## AcPt2Pb in Pmma
r2SCAN+rVV10 results
density: 14.16 g/cm³
energy above competing phases: -13 meV/atom
cohesive energy: 5.67 eV/atom
states at Fermi level: 0.36 per eV per atom

## AlAs with a thickness of 0.8 µm and a doping concentration of 5 × 10¹⁵ cm⁻³
PBE phonon scattering with HSE06-matched bands in an energy-diffusion equation results
electrons' drift velocity at breakdown: 0.661 10⁷ cm/s

## Zn2Ti4N3 in P-3m1, trigonal
r²SCAN results
net moment: 0.00 μB/atom

## LaCoNi4 in Cmmm
r²SCAN results
net moment: 0.54 μB/atom

## CuAlTe2 in I-42d
r²SCAN results
calculated least direct gap: 1.65 eV
observed: band gap 2.06 eV

## LaRh in Pm-3m, cubic, (210) slab
r2SCAN+rVV10 results
remark: perhaps lowered by a distortion
surface energy: 1.10 J/m2

## TbRhSi3 in I4mm, tetragonal
r²SCAN results
energy of formation: -0.81 eV/atom

## skutterudite RhAs3, (110) slab
r2SCAN+rVV10 results
surface energy: 1.48 J/m2